DFT results

AlCu (P4/mmm) was studied in PET-OMat-S (machine-learned potential) (remark: doubtful: the cell and its end members may not have kept one structure), where its mixing energy relative to Cu and Al in the Fm3̄m structure equals -169.3 meV/atom.